Computed values

K2Zr2O5 (space group C2/m) by TPSS -> mean electron mass 0.54 m_e